CsScS2 (11-20) surface (space group R3m), 9.6 Å film | hybrid DFT (HSE06) | calculated band gap: 2.8 eV
Ag3Cu2 (space group R-3m) | DFT (r2SCAN) | volume: 15 Å³ per atom
Ir3Cu4Al3 (100) surface (space group P2/m), 16.9 Å film | DFT (r2SCAN) | work function: 4.6 eV
Mg2CdSe3 (space group Cc) | hybrid DFT (HSE06) | volume: 27 Å³ per atom
delta-Pd2Al3 (space group P-3m1) | HISS | density of states within about 0.4 eV of the Fermi level: 0.198 states/eV per atom
CoPt4Ni (110) surface (space group P4/mmm), 7.7 Å film | hybrid DFT (HSE06) (remark: doubtful: it includes the strain energy of another functional's geometry) | surface energy: 2.0 J/m²
RhCo4 (space group R-3m) | PET-OMat-S (machine-learned potential) | elastic constant C44: 86.95 GPa | Poisson's ratio (Hill average): 0.255 | longitudinal speed of sound in a polycrystal: 5.709 km/s | transverse speed of sound in a polycrystal: 3.272 km/s | elastic Debye temperature: 476.5 K
IrIn2 (110) surface (space group Fm-3m), 11.2 Å film | DFT (LDA) (remark: doubtful) | density of states within about 0.2 eV of the Fermi level: 0.463 states/eV per atom
SrRhNiGa2 (100) surface (space group I-4m2), 4.1 Å film | PBEsol+DMFT | largest lasting moment of a d shell in the paramagnet: 0.099 μB | largest instantaneous moment of a d shell: 1.089 μB | mass enhancement of the quasiparticles: 1.191
La2Pt3AgSi4 (space group P-4m2), Ge substituting for Si (site 1 of 3), 25% Ge | DFT (PBEsol) | density of states within about 0.4 eV of the Fermi level: 0.450 states/eV per atom
TaW2MoP4 (space group P3m1), S substituting for P (next to 3 Mo and 3 W), 1 in 16 | DFT (r2SCAN) | substitution energy: 0.8 eV
Au2SnBi, (001) surface slab, about 8 Å thick ({10-10} on the underlying hexagonal axes), with Sb for the outermost Bi | hybrid DFT (HSE06) | calculated band gap: 0.0 eV